Simulation summary

Y2Ti3O9 (Pnma), Al substitutional on Ti; r²SCAN, against HSE06's band edges; donor depth below E_c 3.06 eV; energy of the defect's acceptor level (E_VBM = 0) 0.95 eV; deepest defect transition level, from the nearer of the VBM and CBM 0.95 eV
BaSiO3 (R-3m), interstitial F; r²SCAN, against HSE06's band edges; donor depth below E_c 3.50 eV; energy of the defect's acceptor level (E_VBM = 0) 1.81 eV; deepest defect transition level, from the nearer of the VBM and CBM 1.81 eV
AgCu3In4Te8 (P1), Cl interstitial; r²SCAN+rVV10, against HSE06's band edges; donor depth below E_c 0.85 eV; energy of the defect's acceptor level (E_VBM = 0) 0.42 eV; deepest defect transition level, from the nearer of the VBM and CBM 0.42 eV
InAl2P3 (Cc), N interstitial; r²SCAN, against HSE06's band edges; donor depth below E_c 1.71 eV; energy of the defect's acceptor level (E_VBM = 0) 1.44 eV; deepest defect transition level, from the nearer of the VBM and CBM 0.88 eV
Ag2CdSiTeSe3 (Cm), F interstitial; r²SCAN+rVV10, against HSE06's band edges; donor depth below E_c 1.20 eV
Bi4GeSe7 (P-3m1), Cu interstitial; a hydrogen-like model (on r²SCAN+rVV10's band mass) (remark: a hydrogen-like estimate); donor depth below E_c 0.00 eV; deepest defect transition level, from the nearer of the VBM and CBM 0.00 eV
MgBeSn2P4 (I-4), Cl interstitial; r²SCAN, against HSE06's band edges; donor depth below E_c 0.88 eV; energy of the defect's acceptor level (E_VBM = 0) 1.85 eV; deepest defect transition level, from the nearer of the VBM and CBM 0.88 eV
alpha-Bi2O3 (P2_1/c), Co substitutional on Bi; r²SCAN, against HSE06's band edges; donor depth below E_c 2.50 eV; energy of the defect's acceptor level (E_VBM = 0) 1.72 eV; deepest defect transition level, from the nearer of the VBM and CBM 1.65 eV